First-principles data

| Formula | Theory | Remark | Result |
|---|---|---|---|
| TiO2(112) (I4_1/amd)/CaTiO3(010) junction | r²SCAN+rVV10 | - | work of separation 1.63 J/m²; shortest distance across 1.86 Å; interface dipole 1.08 eV |
| Tb(0001)/Ho(0001) junction | r²SCAN+rVV10 | - | work of separation 2.55 J/m²; shortest distance across 3.49 Å; contact potential 0.0105 eV |
| Cc Cu2GeSe3(010) on Fd-3m Si(110) | r²SCAN+rVV10 | - | work of separation 2.21 J/m²; shortest distance across 2.23 Å; interface dipole 0.0685 eV |
| CdSnP2(110)/GaAs(110) junction | r²SCAN+rVV10 | - | work of separation 1.67 J/m²; shortest distance across 2.32 Å; interface dipole -0.00410 eV |
| CsCl(110)/CuGaS2(101) junction | r²SCAN+rVV10 | - | work of separation 0.390 J/m²; shortest distance across 2.25 Å; interface dipole -1.76 eV |
| SrZn2As2(10-11)/GaAs(110) junction | r²SCAN+rVV10 | - | work of separation 0.461 J/m²; shortest distance across 2.50 Å; interface dipole -0.574 eV |
| MgIn2S4(100)/K2HgO2(001) junction | r²SCAN+rVV10 | - | work of separation 0.189 J/m²; shortest distance across 3.25 Å; interface dipole 1.78 eV |
| Mo2N(100)/SrO(100) junction | r²SCAN+rVV10 | this method failed a lab check: work of separation | work of separation 0.875 J/m² |
| Pd4Se(100)/Ru(10-10) junction | r²SCAN+rVV10 | - | work of separation 4.16 J/m²; shortest distance across 2.58 Å; contact potential 0.0449 eV |
| SnSb2Te4(0001)/Rb2PtC2(10-10) junction | r²SCAN+rVV10 | - | work of separation 0.379 J/m²; shortest distance across 3.62 Å; interface dipole 2.62 eV |
| Tl(0001)/Ru(0001) junction | r²SCAN+rVV10 | - | work of separation 2.35 J/m²; shortest distance across 2.72 Å; contact potential -1.57 eV |
| Pnma SnSe(100) on R-3m KPrS2(10-14) | r²SCAN+rVV10 | - | work of separation 0.545 J/m²; shortest distance across 2.92 Å; interface dipole 0.772 eV |